Q: What does PBE0-D3(BJ)//ωB97X-D3(BJ) give for the gas-phase dissociation Bi(NMe2)3 → Bi(NMe2)2 + NMe2 (remark: not checked against measurements)?
A: The bond dissociation energy at 0 K is 1.84 eV.

Q: What does ωB97M-V//ωB97X-D3(BJ) give for the gas-phase dissociation GeH3(SMe) → GeH3 + SMe (remark: not checked against measurements)?
A: The bond dissociation energy at 0 K is 3.12 eV.